Calculated properties

Crystal & Space group & System & Functional & Remark & Result \\
\hline
monoclinic HfO2 & P21/c & Al on Hf's site next to Y on Hf's site, charge -1, spin 1/2, about C1 symmetry, nucleus: Hf with 7 O at 2.03 to 2.28 Å, 3.71 Å from the atom with the most spin & HSE06 & this charge is never the stable one; the isotropic part lacks core polarization & principal component of A(¹⁷⁷Hf) with the smallest absolute value -2.49 MHz; intermediate-magnitude principal value of the ¹⁷⁷Hf hyperfine tensor -5.29 MHz; principal component of A(¹⁷⁷Hf) with the largest absolute value -5.69 MHz \\
magnesium aluminate spinel & - & W_Al & HSE06 & spin-orbit coupling matters here, and is left out; less sure for a partly filled d or f shell; the host's gap may be too narrow & (+3/+2) defect level above the top of the valence band 1.93 eV; (+3/+2) defect level below the bottom of the conduction band 5.25 eV; (+2/+1) defect level above the top of the valence band 2.91 eV; (+2/+1) defect level below the bottom of the conduction band 4.27 eV; (+1/0) defect level above the top of the valence band 4.04 eV; donor ionization energy (+1/0) 3.14 eV \\
amorphous SiOₓ with x = 1.5 (modelled as Si44O66) & - & one He atom, at one cell's bottleneck, in a ring of 7 Si and 7 O atoms, centred 2.3 Å from the nearest atom of the undisturbed glass, closest contact He to O 2.42 Å & r2SCAN on r2SCAN+rVV10 geometries & not checked against measurements; the glass is a bond-switching model & bottleneck energy of the easiest permeation path through the glass, relative to the permeant in vacuum 0.21 eV; percolation barrier for diffusion through the glass, measured from the deepest site 0.22 eV \\
β-ZrF₄(100) with one added ZrF₄ unit & - & reaction Zr(OiPr)2* + 2 F* → ZrF2(OiPr)2(g) at the added Zr atom (originally bonded to 6 F), in-plane supercell area: 1.54 nm2 & HSE06-D3(BJ)//r2SCAN+rVV10 & not checked against measurements; a state may be metastable & desorption energy (E_des) of the etch product 2.37 eV \\
an antiparallel bilayer of GaSe-type AlSe on HfSe2 in AbC CbbC stacking & - & sites lettered from the bottom, anions in capitals, strained to a common lattice & r2SCAN+rVV10 & not checked against measurements & energy relative to AbC AccA stacking 69.60 meV per unit cell; distance from the top atomic plane of the lower layer to the bottom atomic plane of the upper layer 3.851 Å; electrostatic potential offset between vacuum plateaus (top minus bottom) 116.7 mV \\
boron nitride & - & recoil event initiated on the nitrogen sublattice, h-BN structure, bonded to 3 B, 192-atom cell, 0 K, r2SCAN+rVV10 lattice parameters, PKA direction [-0.1 -0.52 0.62 1] in four-index notation, 77° off-bond, 1.2 Å impact parameter on the B atom 3.0 Å ahead, individual trajectory, recoil energy 24.8 eV & HSE06 on r2SCAN geometries & not checked against measurements & E_stored (relaxed defect configuration) 9.41 eV \\
[RuBr₂(H₂O)₄]+ (solvent: water) & - & octahedral structure, 2S + 1 = 2 & B3LYP-D4/C-PCM with 12 explicit outer waters & - & average first-shell Ru–Br distance 2.520 Å; average ruthenium–water bond length 2.087 Å; number of solute–H···OH₂ hydrogen bonds to the outer waters 8; no. of H-bonds accepted from outer H₂O 3 \\
non-crystalline In-Ga oxide of metal composition In:Ga = 1:5 & - & Ga atom (bonded to 4 O; 3.51 Å from the defect) at an O vacancy (charge 0; the missing O was bonded to 1 In and 2 Ga; nearest metals Ga at 1.4 Å, In at 1.7 Å, Ga at 2.6 Å, Ga at 3.5 Å and Ga at 3.5 Å) & LAK on r2SCAN geometries & such values missed their lab check; a learned potential made the glass; includes a lasting rearrangement of the glass & quadrupole interaction constant C_Q of the ⁷¹Ga nucleus 16.6 MHz \\
α-cristobalite SiO₂(101) with a single-silanol density of 4.9 × 10^14 cm⁻² & - & etch step (*CH2)2(*O)SiF + H(g) → (*CH2)(*O)SiHF + *CH2• (H• breaking the Si-C back bond, from the Si side; CH2 in place of two of the site's O neighbours), in-plane supercell area: 1.63 nm2 & RPBE//r2SCAN+rVV10 & not checked against measurements & adsorption energy of the reactant in the initial state, negative when bound 0.05 eV \\
gaseous RuBr & - & name: ruthenium monobromide & binary-encounter-Bethe (BEB) theory on G0W0 levels//ωB97X-D3(BJ) & not checked against measurements & peak electron-impact TICS 11.9 Å²; position of the maximum in the electron ionisation cross-section 63 eV \\
amorphous multicomponent oxide with In, Ga and Zn cations in a mole ratio of 1:1:4 & - & O atom (bonded to 2 In and 2 Zn; 3.43 Å from the defect) at an O vacancy holding one H (charge -1; as H on metal; the missing O was bonded to 1 In and 2 Zn; nearest metals Zn at 1.6 Å, Zn at 1.8 Å, In at 1.8 Å, In at 2.8 Å and Zn at 2.8 Å) & LAK on r2SCAN geometries & such values missed their lab check; a learned potential made the glass; metals trap two of the electrons, and in HSE06 such forms are almost never as stable as charge +1 & ¹⁷O quadrupolar coupling constant C_Q -2.85 MHz \\
amorphous multicomponent oxide with In, Ga and Zn cations in a mole ratio of 2:3:1 & - & Ga atom (bonded to 4 O; 2.95 Å from the defect) at an O vacancy (charge +2; the missing O was bonded to 2 In, 1 Ga and 1 Zn; nearest metals In at 2.3 Å, Zn at 2.3 Å, In at 2.9 Å, Ga at 2.9 Å and Ga at 3.4 Å) & LAK on r2SCAN geometries & such values missed their lab check; a learned potential made the glass & quadrupole interaction constant C_Q of the ⁷¹Ga nucleus -23.1 MHz \\
titanium & P6₃/mmc & freestanding 3.94-nm-thick (0001)-oriented thin film, thickness of 17 atomic planes & RPBE on rescaled r2SCAN geometries & functionals differ widely on its moments & N(EF) 1.02 states/(eV atom) \\
SiCl adsorbed on silicon-terminated NiSi₂(111) after deposition of 15.6 at./nm² of silicon & - & periodic surface cell of 1.15 square nanometres & rev-vdW-DF2 & the surface itself rearranges & shortest Si_ads–Si_surf distance 2.40 Å; adsorbate Si–Cl bond length 2.08 Å \\
rock-salt magnesium oxide & - & Ni_Mg, spin-polarized, total moment 2 μB at charge state 0 and 1 μB at charge state -1 & HISS & such barriers missed their lab check, and real ones can be far lower & classical barrier for electron capture at charge state 0 (configuration-coordinate diagram) 0.01 eV; Marcus barrier for electron capture in charge state 0 0.01 eV \\
the gas-phase protolysis Hf(OH)2I2 + H2O → Hf(OH)3I + HI & - & - & PW6B95-D3(BJ)//ωB97X-D3(BJ) & the same calculation in ωB97M-V missed its lab check on transition metals' reaction enthalpies & ΔH_rxn at 298 K 16.3 kJ mol⁻¹ \\
alpha-quartz GeO2 & P3121 & Mg on Ge's site, charge -1, spin 1/2, about C2 symmetry, nucleus: Ge with 4 O at 1.73 to 1.74 Å, 4.43 Å from the atom with the most spin, mean of 2 alike & DD-PBE0 on HSE06 geometries & - & germanium-73 quadrupole coupling constant (QCC) 9.48 MHz; atomic spin population (Voronoi partitioning) 0.000 electrons \\
amorphous Ga₂O₃ (a-Ga₂O₃) & - & random atom, no defects introduced & LAK ΔSCF on r2SCAN geometries & not checked against measurements; a learned potential made the glass & ΔEB(O 1s) relative to the O average in the defect-free film (mean of the 5 sites coordinated to 4 Ga) -0.05 eV \\
N₂O* → NO* + N* on Ru(0001) already carrying 2.9 × 10¹⁴ CH₂CHCH₂/cm² & - & periodic surface cell of 1.02 square nanometres & r2SCAN+rVV10//rev-vdW-DF2 & the same calculation in rev-vdW-DF2 missed its lab check on clean surfaces' barriers; the clean surface's value is doubtful & coverage-induced shift of the transition-state energy from its clean-surface value, both relative to the gas phase -0.23 eV \\
thermally driven ALD of RuAl on (100)-oriented, Al-terminated RuAl with [Ru(acac)3] pulsed first, AlCl₃ second and H₂ third & - & doses: 10 Pa for 2 s then 100 Pa for 10 s then 100 Pa for 10 s, with 5 s purges, acac: acetylacetonate & a mean-field microkinetic model on r2SCAN+rVV10//rev-vdW-DF2 (worse than guessing on published processes) & this model missed its lab check; the model has no sink for the precursor's carbon, so any that stays limits growth; saturation is unsure, as dense layers rebuild the surface; no growth of RuAl, with solid C favoured; that may be false, as this functional puts deposition too far uphill & net Al growth per cycle at 200 °C 0.00 atoms/nm²; net Ru growth per cycle at 200 °C 0.00 atoms/nm² \\
monoclinic ZrO2 & P21/c & Ga on Zr's site next to Ga on Zr's site, charge 0, atom: Ga with 6 O at 1.88 to 2.40 Å, part of the defect & r²SCAN & - & ground-state Bader charge of Ga 1.97 e \\
AlAs (F-43m) with Se on 3.12% of the As sites (6.8×10²⁰ cm⁻³) & - & periodic array of neutral dopants, at the undoped r2SCAN lattice, no spin-orbit coupling & LAK on r2SCAN geometries & not checked against measurements & EF − EC 0.288 eV \\
Br-doped 2H-MoS₂ (P63/mmc) with 1% of S sites substituted (3.7×10²⁰ cm⁻³) & - & bulk vdW solid, neutral dopant array, undoped-host lattice parameters from r2SCAN+rVV10, site point group m, SOC off & TASK on r2SCAN+rVV10 geometries & not checked against measurements; another form is close in energy, and other methods may prefer it & EV(doped) − EV(undoped) with the host cores aligned -0.006 eV; fraction of spectral weight preserved at the valence band edge 99 %; Br character of the VBM 0.1 %; VBM exchange splitting ΔEex (minority − majority) 0.013 eV; ΔEC on doping (host-core aligned) -0.018 eV; unfolded weight at the conduction band edge Ec 66 % \\
A-type lanthanum oxide & - & Hᵢ, charge -1, D3d symmetry, local vibrational mode: the 2nd highest of 3 & r²SCAN & - & H→D isotope shift of the defect's harmonic vibrational frequency -148.9 cm^-1; ratio of harmonic wavenumbers before and after replacing the H atom in the defect with deuterium 1.250 \\